DFT results

[r2SCAN meta-GGA] MgLa2Y (100) [C2/m], slab thickness = 10.5 Å (remark: doubtful): mean density of states in a window of roughly ±0.2 eV centred on EF = 1.279 states/eV per atom